Simulation summary

subsurface interstitial Si under the Nb(110) surface, 1.6 Si atoms/nm², most stable site 2.15 to 4.3 Å deep; r2SCAN+rVV10 on rescaled rev-vdW-DF2 geometries (remark: the same calculation in rev-vdW-DF2 missed its lab check on pure metals; metastable, as a structure with a displaced host atom lies lower); absorption energy (Si taken from solid Si, negative if exothermic) 1.70 eV; energy referenced to silicon adsorbed on the surface 2.22 eV
W(CO)₆ adsorbed on the clean Cu(100) surface, coverage 0.99 per nm², reacted: split into WC5O5 (on Cu) and CO (on Cu), 1 W-C bond opened; rev-vdW-DF2 (remark: the same calculation in r2SCAN+rVV10 missed its lab check; other products may be lower); reactive adsorption energy E_ads vs. gas-phase adsorbate (more negative = stronger binding) -1.82 eV